Computed values

r²SCAN+rVV10 gives the reaction Zn-O + CH3OH → Zn-OCH3 + H-O of one molecule with one Zn-O bond in amorphous phase of Zn2SiO4 (at one 2.05 Å bond picked for a low transition state and for a low product, with the attacked Zn bonded to 4 O, and the leaving O to 1 Si and 2 Zn at angles of 121° and 122° to the bond, in the product) (remark: a learned potential made the glass; other bonds change too) a Bader charge of the attacked Zn of 1.37 e, a Bader charge of the leaving O of -1.44 e, a Bader charge of the molecule's O of -1.20 e and a Bader charge of the transferred H of 0.65 e.
r²SCAN+rVV10 gives the reaction Zn-O + CH3OH → Zn-OCH3 + H-O of one molecule with one Zn-O bond in amorphous phase of InGaZnO4 (at one 1.99 Å bond picked as typical, with the attacked Zn bonded to 5 O, and the leaving O to 3 Zn and 1 Ga at angles of 101°, 105° and 132° to the bond, with the molecule beside it, before it reacts) (remark: a learned potential made the glass; other bonds change too) a Bader charge of the attacked Zn of 1.31 e, a Bader charge of the leaving O of -1.27 e, a Bader charge of the molecule's O of -1.22 e and a Bader charge of the transferred H of 0.63 e.